Computed values

Q: What does PET-OMat-S (machine-learned potential) give for Sn-site As (AsSn) in AuSn4 [C2/c, no. 15] (sublattice concentration 1/24)?
A: The energy of substitution is 0.41 eV.

Task: estimate the r²SCAN result for Fe-site Ni (NiFe) (12-fold site) in Fe2As [P4/nmm, no. 129] (sublattice concentration 1/16).
Answer: energy of substitution -0.26 eV

Q: What does PET-OMat-S (machine-learned potential) give for substitutional Pd (PdAg) in Ag (sublattice concentration 1/27)?
A: The energy of substitution is -0.26 eV.

Q: What does LDA give for In substituting for Si in SiC [I-4m2] (under -1.2% of biaxial strain in the (001) plane, 1 in 16) (remark: doubtful: it includes the strain energy of another functional's geometry)?
A: The energy of substitution is 4.31 eV.

Q: What does SevenNet-l3i5 (machine-learned potential) give for Sn-site In (InSn) in TiSnTe4 [P3m1, no. 156] (sublattice concentration 1/4) (remark: doubtful: it includes the strain energy of another functional's geometry)?
A: The energy of substitution is -0.21 eV.

Task: estimate the PBEsol result for Sn-site Al (AlSn) in ordered Sn0.5Si0.5O2 [C2221, no. 20] (sublattice concentration 1/4).
Answer: energy of substitution -1.94 eV

Task: estimate the WC result for Ge-site Ga (GaGe) (site 1 of 2) in ordered Ge1.5Si1.5N4 [C2, no. 5] (sublattice concentration 1/6) (remark: doubtful: it includes the strain energy of another functional's geometry).
Answer: energy of substitution 0.99 eV

Q: What does r2SCAN+D3(BJ) give for Ga-site Ge (GeGa) in AgGaNBr [R3m, no. 160] (sublattice concentration 1/7)?
A: The energy of substitution is 1.59 eV.